Calculated properties

When RuO2 on Ge(001) is calculated with r2SCAN with HSE06 band edges (remark: this method failed a lab check: a barrier's change between two nitrides or other such compounds on Si or Ge), the n-type barrier height is 0.244 eV and the p-type barrier height is 0.409 eV.
We ran r2SCAN+rVV10 with HSE06 band edges on an Ir(100) contact to single-layer BiOBr (remark: this method failed a lab check: a barrier's change between two contacts, against spectra) and found that its n-type barrier height is -0.238 eV and its p-type barrier height is 3.35 eV.
We ran r2SCAN+rVV10 with HSE06 band edges on R-3m Bi3Se4(0001) on P63/mmc MoSe2(0001) (remark: this method failed a lab check: a barrier's change between two metals on one substrate) and found that its n-type barrier height is 0.821 eV and its p-type barrier height is 0.581 eV.
We ran r2SCAN+rVV10 with HSE06 band edges on C2/m Ni3Sn4(100) on P63mc AlN(10-10) (remark: this method failed a lab check: a barrier's change between two metals on one substrate) and found that its n-type barrier height is 3.08 eV and its p-type barrier height is 2.56 eV.
We ran r2SCAN+rVV10 with HSE06 band edges on R-3m Bi(0001) on Fm-3m BaF2(111) (remark: this method failed a lab check: a barrier's change between two metals on one substrate) and found that its n-type barrier height is 3.35 eV and its p-type barrier height is 5.48 eV.
We ran r2SCAN+rVV10 with HSE06 band edges on Fm-3m Al(100) on P-43m Cu3TaSe4(100) (remark: this method failed a lab check: a barrier's change between two metals on one substrate) and found that its n-type barrier height is 0.799 eV and its p-type barrier height is 1.60 eV.
We ran r2SCAN+rVV10 with HSE06 band edges on orthorhombic YSi(010)/hexagonal BN(0001) (remark: this method failed a lab check: a barrier's change between two metals on one substrate) and found that its n-type barrier height is 0.673 eV and its p-type barrier height is 4.84 eV.
When cubic TmMg(100)/tetragonal Ba₂OTe(001) is calculated with r2SCAN+rVV10 with HSE06 band edges (remark: this method failed a lab check: a barrier's change between two metals on one substrate; 4f levels left out), the n-type barrier height is -0.144 eV and the p-type barrier height is 2.56 eV.
We ran r2SCAN+rVV10 with HSE06 band edges on Fm-3m TiN(100) on I41/amd BaCu2O2(001) (remark: this method failed a lab check: a barrier's change between two metals on one substrate) and found that its n-type barrier height is 0.199 eV and its p-type barrier height is 2.39 eV.
We ran r2SCAN+rVV10 with HSE06 band edges on I4/mcm Mo5Ge3(110) on Fm-3m HfO2(110) (remark: this method failed a lab check: a barrier's change between two metals on one substrate) and found that its n-type barrier height is 1.76 eV and its p-type barrier height is 3.67 eV.
We ran r2SCAN+rVV10 with HSE06 band edges on CsCl-type NdZn(110)/antiperovskite Sr₃BiN(110) (remark: this method failed a lab check: a barrier's change between two metals on one substrate; 4f levels left out) and found that its n-type barrier height is 0.0463 eV.
We ran r2SCAN+rVV10 with HSE06 band edges on P42/mnm TaO2(100) on Cmcm BaZnOS(010) (remark: this method failed a lab check: a barrier's change between two metals on one substrate) and found that its n-type barrier height is 0.787 eV and its p-type barrier height is 2.59 eV.
We ran r2SCAN+rVV10 with HSE06 band edges on tetragonal SrNb₄O₆(001)/tetragonal KGa₃(112) (remark: this method failed a lab check: a barrier's change between two metals on one substrate) and found that its n-type barrier height is 0.582 eV and its p-type barrier height is -0.0631 eV.
When Pd2Si on GaSb(001) is calculated with r2SCAN with HSE06 band edges (remark: this method failed a lab check: a barrier's change between two contacts on one III–V crystal; this method failed a lab check: a barrier's change between two nitrides or other such compounds on Si or Ge), the n-type barrier height is 0.354 eV and the p-type barrier height is 0.183 eV.
When hexagonal Pm(0001)/anti-Ruddlesden-Popper Ca₄P₂O(001) is calculated with r2SCAN+rVV10 with HSE06 band edges (remark: this method failed a lab check: a barrier's change between two metals on one substrate; 4f levels left out), the n-type barrier height is 0.302 eV and the p-type barrier height is 1.73 eV.
When a Pd(110) contact to single-layer PtSe₂ is calculated with r2SCAN+rVV10 with HSE06 band edges (remark: this method failed a lab check: a barrier's change between two contacts, against spectra), the n-type barrier height is 1.11 eV and the p-type barrier height is 0.628 eV.